We ran an independent-particle absorption spectrum (r2SCAN, shifted to HSE06's gap) on InF in Pbcm and found that its birefringence at 589 nm is 0.708, its refractive index at 589 nm is 3.11 and its computed height of the onset of absorption above the band gap is 1.30 eV.
When Al2MgAs2Te2 in P-3m1 is calculated with r2SCAN+rVV10, the energy of formation is -0.6 eV per atom.
We ran r2SCAN+rVV10 on AlKTe2 in I4/mcm and found that its volume is 32 Å³ per atom.
We ran r2SCAN on CdHfC3N6 in P-6c2 and found that its net moment is 0.0 μB per atom.
We ran PBE on Ta4HfN3 in R-3m and found that its energy of formation is -1.0 eV per atom.
We ran r2SCAN+rVV10 on PtSrN in P42/mmc and found that its density is 8.86 g/cm³, its energy above competing phases is -28 meV/atom, its cohesive energy is 5.12 eV/atom and its states at Fermi level is 0.29 per eV per atom.
We ran r2SCAN on Ga2Lu in P6/mmm and found that its density is 8.86 g/cm³, its energy above competing phases is -27 meV/atom, its cohesive energy is 3.97 eV/atom and its states at Fermi level is 0.33 per eV per atom.
We ran r2SCAN, from the optical spectrum on LuGe2 in Cmcm and found that its plasma energy of the free electrons is 5.78 eV.